| Formula | Symmetry | Theory | θ_D from elastic constants [K] |
|---|---|---|---|
| TaNiIr2 | #119 | PBEsol | 371.7 |
| PdAl | #166 | r2SCAN | 363.1 |